Calculated properties

r2SCAN+rVV10 run on α-cristobalite SiO2(101) with 4.9 single silanols per nm², band of the Si-H stretch of SiH2 bonded to two O (2 modes per cell) at the reacting site after the step O-SiH3* + H2O → O-SiH2(OH)* + H2 (earlier: SiH3(NiPr2) binds at O-H and loses NiPr2 as HNiPr2), 1.6 nm² cell (remark: not checked against measurements; the product may have lower forms) finished: infrared intensity (per cell, field normal to the surface) = 40 km/mol
r2SCAN+rVV10 run on β-phase Si3N4 (0001) surface with areal densities of 6.0 NH2/nm² and 6.0 NH/nm², band of the Mo-N stretch of N bonded to Mo and Si (mixed with the Si-N stretch of N bonded to Mo and Si; one mode per cell) at the reacting site after the step N-MoCl4* + NH3 → N-MoCl3(NH2)* + HCl (earlier: MoCl5 binds at N-H and loses Cl as HCl; one surface proton had also moved), in-plane cell area of 1.5 nm² (remark: not checked against measurements; the product may have lower forms) finished: infrared intensity (per cell, field normal to the surface) = 260 km/mol